Simulation summary

r2SCAN predicts that the Y-Cu-Ga compound YCu3Ga2 in Cmmm (at the lattice parameters of YCu3Al2) has a mean nearest-neighbour distance of 2.588 Å and a mean distance between the gallium site and the 8 closest atoms of 2.569 Å.